We ran r²SCAN on Sc2HfNi4Ge4 (space group Immm, no. 71) and found that its ρλ figure of merit along the worst transport axis is 27.3 ×10⁻¹⁶ Ω m².